Simulation summary

Si₀.₅Ge₀.₅(100)(2×1)-H with all dimer atoms singly H-terminated, reaction Si-H* + Ti(NMe2)4 → Si-Ti(NMe2)3* + HNMe2 (ligand exchange on a hydrogen-ended surface), lateral cell area of 1.22 nm²
functional: r2SCAN+rVV10
remark: one random arrangement of the alloy
length of the new Ti-Si bond in the product: 2.68 Å